Simulation summary

At the PBEsol level, a neutral N vacancy defect (Vac_N) (site 4 of 4) in Al5InN6 (R3) (vs. pure elements, 24 atoms/cell) shows a formation energy of 5.81 eV.
According to LDA, a neutral Cu vacancy defect (Vac_Cu) in Al4CuRu (R-3m) (vs. pure elements, 24 atoms/cell) (remark: doubtful: it includes the strain energy of another functional's geometry) has a formation energy of 1.09 eV.
At the MACE-MPA-0 (machine-learned potential) level, a neutral Sn-on-Ge antisite (site 6 of 6) in SnGe6Si3 (R3m) (30-atom cell, from the pure elements) shows a formation energy of 0.22 eV.
At the LDA level, a neutral Ga vacancy defect (Vac_Ga) (site 1 of 2) in Ga4CaO7 (C2/c) (vs. pure elements, 24 atoms/cell) (remark: doubtful: it includes the strain energy of another functional's geometry) shows a formation energy of 10.51 eV.
According to LDA, a neutral N vacancy (next to 2 Al and 4 Sc) in ScAlN2 (P4/mmm) (32-atom cell, from the pure elements) (remark: doubtful: it includes the strain energy of another functional's geometry) has a formation energy of 4.11 eV.
At the SevenNet-0+D3(BJ) (machine-learned potential) level, a neutral O interstitial in Ga2InN3 (P-3m1) (24-atom cell, from the pure elements) shows a formation energy of 0.71 eV.
According to PBEsol, a neutral F interstitial in SnGe3 (P63mc) (32-atom cell, Ge-rich) (remark: doubtful: it includes the strain energy of another functional's geometry) has a formation energy of -2.58 eV.
According to WC, a neutral Ni vacancy defect (Vac_Ni) (site 2 of 2) in NiKPS4 (P42/mnm) (vs. pure elements, 28 atoms/cell) (remark: doubtful: it includes the strain energy of another functional's geometry) has a formation energy of 1.77 eV.
According to MS2, a neutral Ga vacancy defect (Vac_Ga) in zinc-blende gallium monophosphide (F-43m) (Ga-rich case, periodic cell with 32 atoms) (remark: doubtful: it includes the strain energy of another functional's geometry) has a formation energy of 4.50 eV.
According to PBEsol, a neutral Cu vacancy in PtNiCuAl2 (P3m1) (30-atom cell, from the pure elements) has a formation energy of 1.03 eV.
At the r²SCAN+D4 level, a neutral Al-on-Ga antisite (Al_Ga) in GaAlO3 (R3c) (vs. pure elements, 40 atoms/cell) shows a formation energy of -3.01 eV.
According to AM05, a neutral Li interstitial in ZnS (I-4m2) (under -1.5% of biaxial strain in the (001) plane, 32-atom cell, Zn-rich) (remark: doubtful: it includes the strain energy of another functional's geometry) has a formation energy of 0.90 eV.
At the PET-OMat-S (machine-learned potential) level, a neutral Ge vacancy defect (Vac_Ge) (site 7 of 8) in Ge2Si (P3m1) (Ge-rich case, periodic cell with 48 atoms) shows a formation energy of 2.55 eV.
At the LDA level, a neutral N vacancy defect (Vac_N) (site 6 of 6) in ordered Ga0.5Al1.5BN3 (Cm) (vs. pure elements, 36 atoms/cell) (remark: doubtful: it includes the strain energy of another functional's geometry) shows a formation energy of 6.79 eV.
According to PBEsol, a neutral Li vacancy defect (Vac_Li) in alpha-lithium metaborate (vs. pure elements, 32 atoms/cell) has a formation energy of 5.44 eV.
At the PBEsol level, a neutral Ga-on-In antisite (Ga_In) (site 3 of 3) in ordered IrIn1.25Ga0.75 (P-43m) (vs. pure elements, 48 atoms/cell) shows a formation energy of -0.67 eV.
At the PBEsol level, a neutral Ag-on-Cs antisite in Cs2AgBiF6 (Fm-3m) (30-atom cell, from the pure elements) shows a formation energy of 4.38 eV.
At the r²SCAN+rVV10 level, a neutral Al vacancy (next to 3 C and 2 O) in Al2CO (P-6m2) (32-atom cell, from the pure elements) (remark: doubtful: it includes the strain energy of another functional's geometry) shows a formation energy of 6.09 eV.
At the LDA level, a neutral Ti vacancy defect (Vac_Ti) in ordered Zr0.5Ti0.5Si (P21/m) (vs. pure elements, 32 atoms/cell) (remark: doubtful: it includes the strain energy of another functional's geometry) shows a formation energy of 3.61 eV.
According to PBEsol, a neutral H interstitial (H_i) in Cu2SrS2 (I4/mmm) (vs. pure elements, 45 atoms/cell) has a formation energy of 1.51 eV.
At the LDA level, a neutral Mo vacancy defect (Vac_Mo) (next to 6 Se) in ordered MoS0.5Se1.5 (P3m1) (vs. pure elements, 24 atoms/cell) (remark: doubtful: it includes the strain energy of another functional's geometry) shows a formation energy of 5.27 eV.
According to LDA, a neutral Sc vacancy defect (Vac_Sc) in a sheet of GeBiScTe4 (vs. pure elements, 28 atoms/cell) (remark: doubtful: it includes the strain energy of another functional's geometry) has a formation energy of 4.03 eV.
At the PET-OMat-S (machine-learned potential) level, neutral interstitial N (N_i) in ordered In0.5Sc0.5N (Cm) (vs. pure elements, 36 atoms/cell) shows a formation energy of 2.58 eV.
At the MACE-MPA-0 (machine-learned potential) level, a neutral Al vacancy in Fe3Al (Fm-3m) (32-atom cell, Fe-rich) shows a formation energy of 1.99 eV.
At the rSCAN level, a neutral O vacancy defect (Vac_O) (next to 4 Ga) in Ga2InScO6 (P3m1) (vs. pure elements, 30 atoms/cell) (remark: doubtful: it includes the strain energy of another functional's geometry) shows a formation energy of 5.20 eV.
According to PBE, a neutral Ta vacancy defect (Vac_Ta) (site 2 of 2) in Ta4ZrC5 (C2/m) (vs. pure elements, 30 atoms/cell) has a formation energy of 5.48 eV.
According to r²SCAN+rVV10, a neutral Te vacancy (site 2 of 4) in HfGeTe4 (Cmc21) (36-atom cell, from the pure elements) (remark: doubtful: it includes the strain energy of another functional's geometry) has a formation energy of 0.48 eV.
According to LDA, a neutral H interstitial in MoWSe4 (P-6m2) (24-atom cell, from the pure elements) (remark: doubtful: it includes the strain energy of another functional's geometry) has a formation energy of 0.82 eV.
At the PBE level, a neutral O interstitial (O_i) in W2NbSi6 (C2/m) (vs. pure elements, 27 atoms/cell) shows a formation energy of 0.43 eV.
According to revTPSS, a neutral Ti vacancy defect (Vac_Ti) in Ti4H5 (P-42m) (H-rich case, periodic cell with 36 atoms) (remark: doubtful: it includes the strain energy of another functional's geometry) has a formation energy of 1.86 eV.
According to r²SCAN+rVV10, a neutral O interstitial (O_i) in FeCsS2 (Imm2) (vs. pure elements, 32 atoms/cell) (remark: doubtful: it includes the strain energy of another functional's geometry) has a formation energy of -0.72 eV.
At the PET-MAD-S 1.6 (machine-learned potential) level, a neutral Pt-on-Se antisite (Pt_Se) in Pt2SnSe6 (R-3) (vs. pure elements, 36 atoms/cell) (remark: doubtful: it includes the strain energy of another functional's geometry) shows a formation energy of 1.16 eV.